First-principles data

At the PBE level, monoclinic zinc pyroarsenate (Zn2As2O7) [C2/m] ([010] axis strained uniaxially by +1%) shows a hole mass (harmonic mean over directions) of 1.715 m_e, an energy relative to the unstrained cell of 0.305 meV/atom and a uniaxial stress, positive in tension of 0.850 GPa.
According to PBE, tetragonal VScCa2O6 [I4/m] (+2% equibiaxial strain in (001)) (remark: doubtful) has a hole mass (harmonic mean over directions) of 2.253 m_e.